First-principles data

an isolated Ru adatom at the A-type step (square microfacet) of Ru(0001), with every third edge site occupied by Ta was studied in DFT (PBEsol) (remark: the same calculation in r2SCAN+rVV10 missed its lab check on metal adatoms; the added element's arrangement is assumed), where its adsorption energy at the step foot, relative to the free atom (negative = bound) equals -7.455 eV. Within HSE06 on r2SCAN geometries, an Al atom dissolved interstitially in amorphous Al$_{3}$O$_{3}$N (lowest-energy site per supercell, averaged over supercells) (remark: not checked against measurements; a learned potential made the glass; a charge between them is left out, as it didn't stay on the guest) is found to have a (+/3+) transition level above the valence band of 3.07 eV. the RP-type layered perovskite Ca$_{2}$HfO$_{4}$ ((001) film under 0% biaxial strain, Pbca) was studied in r2SCAN+rVV10 (remark: not checked against measurements), where its CN_eff(Hf) equals 6, its greatest distance of any Hf atom from its ideal site equals 0.00 Å and its greatest distance of any O atom from its ideal site equals 0.60 Å. Within optB88-vdW//r2SCAN+rVV10, a full inhibitor layer of hexamethyldisilazane (bound by SiMe3(NHSiMe3) → Si2C6H18N* + ½ H2) on bare TiN(100) (1.78 nm² cell, 1.7 molecules per nm²) (remark: r2SCAN+rVV10 missed its lab check on layers' densities and losses; its electronic state is in doubt) is found to have a mean reaction energy per molecule of -1.16 eV and a ΔE$_{r}$ of re-attaching the weakest-held molecule of -1.39 eV. the bond scission of adsorbed CH$_{3}$N(CH$_{3}$)CH$_{2}$CHN(CH$_{3}$)CH$_{3}$ that gives CH$_{3}$N(CH$_{3}$)CH$_{2}$CN(CH$_{3}$)CH$_{3}$* and H* on cobalt (0001) was studied in rev-vdW-DF2 (remark: not checked against measurements), where its reaction energy E$_{rxn}$, non-interacting separate adsorbates equals -0.19 eV. tetragonal (P42/nmc) ZrO2 with Al on 6.25% of the cation sites and compensating vacancies on 1.56% of the O sites (clamped to the polar phase's (111) plane at +2% biaxial strain, in its own lowest orientation, one quasi-random Zr30Al2O63 cell) was studied in r2SCAN meta-GGA (remark: the same calculation in r2SCAN+rVV10 missed its lab check; the tetragonal cell is distorted, and is tetragonal only on average), where its average clamped static dielectric constant equals 42.8, its static ε^S$_{33}$ in the film frame, fourfold axis at ~55° to the film normal equals 32.5, its ε$_{min}$^S (static, smallest principal value) equals 19.0, its middle principal static relative permittivity at fixed strain equals 40.1 and its largest principal low-frequency dielectric constant, clamped (fixed strain) equals 69.2. α-cristobalite SiO2(101) with 4.9 single silanols per nm², after adsorbing 0.6 HCl per nm² (1.63 nm² cell) was studied in HSE06//r2SCAN+rVV10, where its vacuum potential energy step change from the unmodified surface, relative to the deep-slab potential equals -0.01 eV. Within HSE06 on r2SCAN geometries, an O atom (bonded to 2 In and 1 Ga; 3.99 Å from the defect) at an O vacancy holding one H (charge -1; as H on metal; the missing O was bonded to 3 In and 1 Ga; nearest metals Ga at 1.6 Å, In at 1.7 Å, In at 2.3 Å, In at 2.5 Å and Ga at 3.7 Å) in amorphous In-Ga-Zn-O (In:Ga:Zn = 3:2:1) (remark: such values missed their lab check; a learned potential made the glass; it may ionize in a larger cell; metals trap two of the electrons, and in HSE06 such forms are almost never as stable as charge +1) is found to have an electric quadrupole coupling constant C_Q of the O-17 nucleus of 6.12 MHz. Within DFT (PBEsol), the band of the in-plane vibration of H bonded to three Mo (the lower in wavenumber of 2 such; one mode per cell) at the reacting site before the step Br* + H* → HBr (earlier: HBr dissociates at a bond to H) on bare Mo(110) (1.1 nm² cell) (remark: not checked against measurements) is found to have a surface-normal component of the infrared intensity per cell of 0.2 km/mol. An ordered monolayer of the thiol C8H18S (R-SH → RS* + ½ H2, R = octyl) on bare Ir(111) (3.93 molecules per nm², 1 per cell) was studied in rev-vdW-DF2 (remark: this kind of calculation missed its lab check), where its molecular layer thickness, taken as the vertical distance from the uncoated surface's top atom to the layer's top atom, H not counted equals 9.0 Å. Mo(CO)6 adsorbed on β-Si3N4(0001) with 6.0 OH and 6.0 NH per nm² (1.50 nm² cell) was studied in transition-state theory on r2SCAN+rVV10 (remark: not checked against measurements; the slab has a lower form), where its Arrhenius E$_{des}$ for intact molecular desorption at 250 °C equals 0.54 eV, its log10 of the pre-exponential for desorption of the adsorbed molecule without reaction, in s⁻¹, at 250 °C equals 17.1, its log10[k$_{des}$,mol (s⁻¹)] at 150 °C equals 10.7, its log10[k$_{des}$,mol (s⁻¹)] at 250 °C equals 11.9 and its log10[k$_{des}$,mol (s⁻¹)] at 350 °C equals 12.7. Within LAK on r2SCAN geometries, a Zn atom (bonded to 4 O; to 5 O without the defect; 3.09 Å from the defect) at an O vacancy (charge +2; the missing O was bonded to 1 In, 2 Ga and 1 Zn; nearest metals Ga at 2.1 Å, Ga at 2.2 Å, In at 2.7 Å, Ga at 3.0 Å and Zn at 3.1 Å) in amorphous In-Ga-Zn oxide (In:Ga:Zn = 2:1:1) (remark: such values missed their lab check; a learned potential made the glass; includes a lasting rearrangement of the glass) is found to have a QCC C_Q for Zn-67 of 27.4 MHz.